Simulation summary

r²SCAN gives F on O's site next to Ge on Ga's site in beta-Ga2O3 (C2/m) (charge 0, on the O site with 3 Ga at 1.84 to 1.94 Å and the Ga site with 4 O at 1.84 to 1.87 Å, atom: Ga with 1 F at 1.84 Å and 5 O at 1.87 to 2.21 Å, 1.8 Å from the defect) a Ga Bader charge q (ground state) of 2.00 e and a change in Ga Bader charge relative to the perfect crystal of 0.00 e.
r²SCAN predicts that As-site C complexed with In-site Sn in CuAu-I ordered InGaAs<sub>2</sub> (P-4m2) (In and Ga in alternate (001) planes (the real alloy is mostly random), charge 0, atom: Ga with 1 C at 2.07 Å and 3 As at 2.53 to 2.55 Å, 2.1 Å from the defect) has a Ga Bader charge q (ground state) of 0.82 e and a change in Ga Bader charge relative to the perfect crystal of 0.14 e.